1. NiFe2 (C2/m): DFT-r2SCAN states at the Fermi level per eV per atom of its element (Fe 3d) 0.54, states at the Fermi level per eV per atom of its element (Ni 3d) 0.99
2. Hf3P2 (Pnma): DFT-r2SCAN states at the Fermi level per eV per atom of its element (Hf 5d) 0.59, states at the Fermi level per eV per atom of its element (P 3p) 0.072